Calculated properties

PBEsol gives the platinum bromide PtBr2 (No. 14) a highest Gamma-point phonon wavenumber of the calculated cell of 249.3 1/cm.